Calculations on C on O's site next to interstitial K in alpha-quartz SiO2 in P3221 (charge 0, spin 1/2, about C1 symmetry, nucleus: O with 2 Si at 1.61 to 1.62 Å, 2.79 Å from the atom with the most spin) with r2SCAN on HSE06 geometries yield an e²qQ/h for ¹⁷O of -5.04 MHz and a Voronoi spin population of the atom of 0.027 electrons.

Calculations on Cl on O's site next to Ga on Zr's site in monoclinic ZrO2 in P21/c (charge -1, spin 1/2, on the O site with 3 Zr at a mean 2.09 Å, about C1 symmetry, nucleus: Zr with 7 O at 2.03 to 2.32 Å, 3.97 Å from the atom with the most spin) with hybrid DFT (HSE06) (remark: not checked against measurements; this charge is never the stable one) yield a ⁹¹Zr nuclear quadrupole coupling constant (NQCC) of -30.7 MHz and an asymmetry of the EFG tensor of 0.35.

Calculations on the band of the antisymmetric deformation of CH3 bonded to Al and Ru (2 modes per cell) at the reacting site after the step AlMe3 → AlMe2* + Me* on clean Ru(0001) surface (1.0 nm² per periodic cell) with rev-vdW-DF2 (remark: not checked against measurements; the product may have lower forms) yield an I$_{IR}$ per cell (E ⊥ surface) of 0.1 km/mol.

Calculations on random substitution of zirconium by titanium in zirconium nitride (ZrN) in Fm$\bar{3}$m, No. 225 (12.0 defects per 100 lattice sites, i.e. 24% of the Zr sublattice, static lattice, directionally averaged) with LDA + Kubo-Greenwood on PBEsol geometries yield a residual electrical resistivity of 4.7 micro-ohm cm and a residual resistivity per unit defect concentration of 0.39 μΩ cm per % of sites.

Calculations on amorphous indium zinc oxide (1:3 In:Zn) with one O replaced by F with DD-PBE0 (remark: a learned potential made the glass; not checked against measurements; the sites that gave a value needn't be typical; some of the neutral vacancies are shallow in r2SCAN, and may ionise in a larger cell) yield a standard deviation over sites of the Fermi level, counted upwards from the conduction band minimum, at which the ion takes two electrons and parts into a neutral O vacancy and a distant ion (charge +1) of 0.17 eV.

Calculations on Nb on Mo's site beside C on S's site in free-standing monolayer 2H-MoS2 with r2SCAN+rVV10 (remark: a lower bound, as the guest's own compounds aren't counted; not checked against measurements) yield a formation energy when neutral (Mo-rich, with Nb from bcc Nb and C from graphite) of 2.10 eV and a formation energy when neutral (S-rich, with Nb from bcc Nb and C from graphite) of 0.71 eV.

Calculations on K replacing Ta in orthorhombic tantalum(V) nitride (Wyckoff position 8f, coordinated by 6 N at 2.09 Å on average, all Δμ = 0) with hybrid DFT (HSE06) (remark: a hybrid suits this metal reservoir poorly; not checked against measurements) yield a defect formation energy at mid-gap of 7.41 eV, a preferred defect charge q with the electron chemical potential at mid-gap of 2 e, a formation energy (charge +4, Fermi level at VBM) of 4.44 eV, a formation energy (charge +2, Fermi level at VBM) of 5.14 eV and a formation energy (charge -2, Fermi level at VBM) of 10.74 eV.

Calculations on Na on Ta's site in amorphous Ru37Ta37N26 (mean over sites) with RPBE on r2SCAN geometries (remark: not checked against measurements; a learned potential made the glass; only 1 site gave a value; sites were chosen for an easy hop of the host's atom) yield a binding energy to a neighboring Ta vacancy (positive = attractive) of -0.30 eV and a vacancy-hop activation energy relative to Ta self-diffusion (migration barrier difference minus binding energy) of -0.94 eV.

Calculations on the HF-containing peracetic acid (aq) oxidation of the Si-Ge bond of Si(GeH$_3$)$_3$-GeH$_3$ (SiGe cluster model) (one-step oxidation by 1 molar preassociated etchant with 3 added explicit waters) with ωB97M-V/C-PCM//B3LYP-D4 (remark: this method missed its lab check; the change with temperature is unreliable; ωB97M-V's barriers for Ge and SiGe are far above those from measured etch rates) yield a log10 k (Eyring, per bond, k in s⁻¹, 80 °C, 1 M preassociated etchant) of -7.8.

With RPBE, we obtain for interstitial O at the coincidence interface of C54 TiSi2(001) with Ta-terminated WC-type TaN(0001) (a single solute atom per 1.38 nm², 7:19 in-plane cell ratio, misoriented by 4.2°, TaN strained -1.2%/-1.8%, shortest axis taken as a and longest as c) (remark: the same calculation in r2SCAN missed its lab check; an idealized interface, with no sites tried inside the TaN; may depend strongly on the coverage; the conductor would break within itself first) a Rice-Wang strengthening energy per solute atom (positive = strengthening, negative = embrittling), solute remaining on the TiSi$_2$ surface of -0.78 eV.

Calculations on an O vacancy with added H near the Al$_2$O$_3$/As-terminated In$_{0.5}$Ga$_{0.5}$As(001) interface (5.2 Å into the amorphous Al$_2$O$_3$ from interface 1, the upper (001) face of In$_{0.5}$Ga$_{0.5}$As terminated in arsenic, against Al$_2$O$_3$) with HISS (remark: one site in one model; a lower structure may be missing; not checked against measurements) yield a reaction energy ΔE of passivation by atom exchange with H$_2$ molecules, for a Fermi level in the middle of the In$_{0.5}$Ga$_{0.5}$As band gap (ΔE < 0 if exothermic) of -0.56 eV.

Calculations on an O atom (neighbours In at 2.05 Å (which has 5 O), In at 2.06 Å (5 O), In at 2.16 Å (6 O); 2.6 Å from the defect) at an O vacancy (charge +2; the missing O was bonded to 4 In; nearest metals In at 2.3 Å, In at 2.4 Å, In at 2.5 Å, In at 2.8 Å and In at 3.0 Å) in amorphous In-Ga mixed oxide with a molar In-to-Ga ratio of 2:1 with HSE06 ΔSCF on r2SCAN geometries (remark: not checked against measurements; a learned potential made the glass; without the cell's charged background, about 0.2 eV higher per unit of positive charge) yield an E$_B$(O 1s) − ⟨E$_B$(O 1s, defect-free film)⟩ of 0.70 eV.

Calculations on an In atom (bonded to 5 O; 3.91 Å from the defect) at interstitial H (charge -1; as H on metal; nearest metals Zn at 1.7 Å, In at 1.9 Å, Zn at 2.8 Å, Zn at 3.0 Å and Zn at 3.4 Å) in amorphous In-Zn mixed oxide with a molar In-to-Zn ratio of 2:1 with HSE06 on r2SCAN geometries (remark: such values missed their lab check, which had only other elements; a learned potential made the glass; usually not the lowest form at this charge; includes a lasting rearrangement of the glass) yield a ¹¹⁵In quadrupole coupling C_Q (eQV_zz/h) of 259 MHz.

With r2SCAN+rVV10, we obtain for an orthorhombic (Pca2_1) Hf$_{0.5}$Zr$_{0.5}$O$_2$(001) ferroelectric capacitor with O-terminated IrO$_2$(100) electrodes at zero bias (8 cation planes thick, ordered alloy, rutile IrO2 strained to fit the film, abrupt single-domain model, polarization counted from cubic fluorite, with 1/2 O added for each outermost cation at its top interface, polarized toward the top interface, reached by spontaneous reversal from the opposite polarity, planes counted from the interface that the polarization points away from) (remark: not checked against measurements) a cation–anion polar displacement along the film normal in cation plane 2 of 0.16 Å, a cation–anion polar displacement along the film normal in cation plane 3 of 0.23 Å, a cation–anion polar displacement along the film normal in cation plane 4 of 0.23 Å, a cation–anion polar displacement along the film normal in cation plane 5 of 0.24 Å, a cation–anion polar displacement along the film normal in cation plane 6 of 0.24 Å and a cation–anion polar displacement along the film normal in cation plane 7 of 0.23 Å.

Calculations on an Al atom (in C2H6Al; bonded to 2 C, and to 2 As of the surface) of the adsorbed product of the step AlMe3 → AlMe2* + Me* on bare (110) face of GaAs (0.74 nm⁻² coverage) with PBEsol ΔSCF on r2SCAN+rVV10 geometries (remark: not checked against measurements; the product may have lower forms) yield an Al 2p3/2 binding energy shift relative to Al bonded to 3 C in gas-phase trimethylaluminum of -1.42 eV.

Calculations on a surface Co atom (bonded to 9 Co, and to C of the adsorbate; 0.2 Å above the adsorbate-free surface's top heavy atom) beside intact adsorbed MgCp2 on clean Co(0001) surface (1.19 nm⁻² coverage) with r2SCAN ΔSCF on r2SCAN+rVV10 geometries (remark: its lab check passed, but had no case like this; partly dissociated, with a bond stretched by over 18%; at best metastable, as a reacted form is lower; about the mean of a spin-split line) yield a Co 2p3/2 core-level shift with respect to the substrate line of -0.11 eV, an initial-state component of the Co 2p3/2 binding energy shift with respect to the substrate line of -0.14 eV and a final-state (screening) contribution to the Co 2p3/2 binding energy shift from the substrate line of 0.03 eV.

Calculations on a lone Cl atom on a substrate-free monolayer of hexagonal BN with one vacant N site (after relaxation the defect differs on its two sides, one called upper) with transition-state theory on rev-vdW-DF2 on r2SCAN+rVV10 geometries (remark: not checked against measurements; the atom probably desorbs more easily than it passes; assumes that the spin changes freely; rough, by a factor of ten or more; no tunnelling) yield a decadic log of the permeation rate constant (s⁻¹) from the landing site, approach from above, 25 °C of -79.4 and a decadic log of the permeation rate constant (s⁻¹) from the landing site, approach from above, 400 °C of -28.5.

With r2SCAN + T-matrix and Boltzmann transport, we obtain for La on Ga's site in alpha-Ga2O3 in R-3c (neutral, La relaxed off the site, 1e20 defects/cm³, averaged over directions) (remark: this method missed its lab check; the change in the bonds probably reaches beyond the atoms calculated) a κ$_{lat}$ at 300 K with the defects modeled as pure mass disorder of 15.2 W m⁻¹ K⁻¹ and a lattice thermal conductivity at 300 K with defect scattering from force-constant changes only of 14.4 W m⁻¹ K⁻¹.

With DD-PBE0, we obtain for an O vacancy in amorphous In2O3 (in cells of 150 atoms) (E$_F$ − E$_{CBM}$ = 0, Δμ = 0 with respect to ½O$_2$) (remark: a learned potential made the glass; not checked against measurements; some of its traps are shallow in r2SCAN, and may ionise in a larger cell) a std. dev. of formation energy over sites, q = 0 of 0.46 eV.

Calculations on the second transition state in the aqueous cleavage of the Si-O bond of Si(OSiH3)(OH)2-OSiH3 (a cluster model of SiO2) by acid hydrolysis with H3O⁺ (no further explicit waters, etchant at 1 mol/L, associative path; at this point: Si-O breaks) with ωB97M-V/SMD//B3LYP-D4 yield a WBI of the Si–O bond to the leaving group of 0.17, an IAO charge on the central Si atom of 1.95 e and an IAO-derived partial atomic charge on the O being displaced of -0.85 e.

Calculations on Ge on Te's site in ZnTe in F-43m (charge -2, no free-carrier scattering, 1e20 defects/cm³) with PBEsol (partly with r2SCAN force constants) + T-matrix and Boltzmann transport (remark: the same calculation in r2SCAN missed its lab check on dopants that give free carriers; the change in the bonds probably reaches beyond the atoms calculated) yield a κ$_{lat}$ at 300 K with the defects modeled as pure mass disorder of 20.0 W m⁻¹ K⁻¹.

Calculations on the transition state of the gas-phase abstraction Ti(N(CH3)2)2Cl2 + SiCl3 → Ti(N(CH3)2)2Cl + SiCl4 (S = 1/2 pathway) with ωB97X-D3(BJ) yield an imaginary-mode wavenumber (magnitude) of 144 cm⁻¹, a d(Ti–Cl) of the additional bond between the reactants of 3.20 Å, a bond order (Mayer) of the additional Ti···Cl bonding interaction between the reactants of 0.12, a d(Ti–Si) of the additional bond between the reactants of 2.79 Å, a bond order (Mayer) of the additional Ti···Si bonding interaction between the reactants of 0.38 and a net Hirshfeld charge on the first reactant moiety of -0.09 e.

With DFT (r2SCAN), we obtain for silicon carbide (SiC) in P6$_3$mc, No. 186 (B4 structure, tensile axis ∥ [2$\bar{1}$$\bar{1}$0], uniaxial stress state) a length of the most stretched Si–C bond at 0% tensile strain of 1.882 Å, a length of the most stretched Si–C bond at 1% tensile strain of 1.891 Å, a length of the most stretched Si–C bond at 2.5% tensile strain of 1.903 Å, a length of the most stretched Si–C bond at 5% tensile strain of 1.926 Å, a length of the most stretched Si–C bond at 7.5% tensile strain of 1.951 Å and a length of the most stretched Si–C bond at 10% tensile strain of 1.977 Å.

With r2SCAN molecular dynamics, we obtain for the recoil ejection of WF from the surface of (110)-oriented tungsten with 3.5 × 10¹⁴ fluorine atoms/cm² added to its bare surface (WF kicked as a unit along the outward surface normal, shared ligands included, bound by 10 W-W and 1 F-W bonds, W 1.57 Å below the topmost atom, 0.85 nm² supercell, T = 0 K, one 11.69 eV recoil trajectory) a potential energy change at 16.15 fs of 1.22 eV, a potential energy change at 33.42 fs of 2.67 eV, a potential energy change at 49.95 fs of 4.01 eV, a potential energy change at 72.26 fs of 5.88 eV, a potential energy change at 96.81 fs of 7.22 eV and a potential energy change at 131.26 fs of 9.16 eV.

With DFT (r2SCAN), we obtain for an O atom (bonded to 2 In and 1 Ga; 3.15 Å from the defect) at interstitial H (charge -1; as H on metal; nearest metals In at 1.8 Å, Zn at 2.1 Å, Ga at 2.7 Å, Zn at 3.1 Å and Ga at 3.5 Å) in a-In–Ga–Zn–O with cation ratio In:Ga:Zn = 3:2:1 (remark: such values missed their lab check; a learned potential made the glass; usually not the lowest form at this charge) a ¹⁷O quadrupolar coupling constant C_Q of 5.71 MHz and an asymmetry η$_Q$ of the quadrupole coupling tensor of 0.23.

Calculations on C_O with added F near the a-HfO$_2$/a-InGaZnO$_4$ interface (0.9 Å into the a-InGaZnO$_4$ from interface 1) with HISS (remark: one site in one model; includes a wider rearrangement of the stack; its depth differs with its charge; an unsure charge correction; not checked against measurements) yield a defect passivation energy, F$_2$ molecule reference, mid-gap Fermi level of amorphous InGaZnO$_4$ (negative = energy released) of -4.27 eV and a ΔE of the reaction defect + HF → passivated defect + 1/2 H$_2$ at E$_F$ = midgap of amorphous InGaZnO$_4$ (ΔE < 0 exothermic) of -1.23 eV.

With G0W0@ωB97X-D3(BJ)//ωB97X-D3(BJ), we obtain for gaseous MoO2Cl (name: chlorodioxomolybdenum) (remark: not checked against measurements) a binding energy of the occupied level numbered 7 from the HOMO, degenerate sets counted once of 14.2 eV, a binding energy of the occupied level numbered 8 from the HOMO, degenerate sets counted once of 14.4 eV, a binding energy of the occupied level numbered 9 from the HOMO, degenerate sets counted once of 14.5 eV, a binding energy of the occupied level numbered 10 from the HOMO, degenerate sets counted once of 15.0 eV, a binding energy of the occupied level numbered 11 from the HOMO, degenerate sets counted once of 15.3 eV and a binding energy of the occupied level numbered 12 from the HOMO, degenerate sets counted once of 25.3 eV.

With HISS, we obtain for an Y–vacancy defect pair ($\mathrm{Y_{Zr}}$–$\mathrm{V_{O}}$) in ordered Hf$_{0.5}$Zr$_{0.5}$O$_2$ in Pc, No. 7 (1Hf+2Zr-coordinated O site (mean 2.11 Å), net spin polarization 1 μB in the -2 charge state and 0 μB in the -3 charge state) (remark: one charge is never the lowest (negative U); the pair isn't bound at some charges; such values missed their lab check) an E$_{abs}$ for electron photoemission to the conduction band from q = -3 (vertical) of 1.46 eV.

With harmonic transition-state theory on r2SCAN+rVV10//rev-vdW-DF2, we obtain for the reaction Mo(CH2CHCH2)Cp(CO)2* → Mo(cyclo[CCHCHCHCH])(CH2CHCH2)(CO)2* + H* on Mo(110) precovered with 4.6 O per nm² (1.75 nm² cell) (remark: the same calculation in rev-vdW-DF2 missed its lab check on clean surfaces' barriers; the barrier may be too high, as the path starts above the reactants' lowest state; any barrier to entering the layer is left out; may be too fast, as any rise to the separated fragments isn't counted) a log10 of the reactive uptake coefficient at 300 °C, excluding site blocking by the layer of 0.0.

Calculations on MgCp2 adsorbed on Si0.5Ge0.5(100), with OH on each dimer's Si and H on its Ge, on alternate sides of the row (non-dissociative adsorption, θ = 0.82 nm⁻²) with rev-vdW-DF2//r2SCAN+rVV10 (remark: not checked against measurements; one random arrangement of the alloy) yield an adsorption energy, negative when adsorption is favourable of -0.74 eV.

With hybrid DFT (HSE06), we obtain for Ni replacing Ti in rutile titanium dioxide in P4$_2$/mnm, No. 136 (charge -2, spin 1, about D2h symmetry, nucleus: Ti with 6 O at 1.87 to 2.00 Å, 3.54 Å from the atom with the most spin, mean of 4 alike) a Voronoi spin population of the atom of 0.009 electrons and an integrated d spin density inside the atomic PAW sphere of 0.009 electrons.

Calculations on Ta replacing La in rhombohedral perovskite lanthanum aluminate (chemical potentials referenced to the elemental phases) with hybrid DFT (HSE06) (remark: a hybrid suits this metal reservoir poorly; not checked against measurements) yield a defect formation energy at mid-gap of 4.44 eV, a preferred defect charge q with the electron chemical potential at mid-gap of 2 e, a formation energy (charge +2, Fermi level at VBM) of -1.04 eV, a formation energy (charge +1, Fermi level at VBM) of 2.48 eV, a formation energy (charge 0, Fermi level at VBM) of 6.59 eV and a formation energy (charge -1, Fermi level at VBM) of 11.81 eV.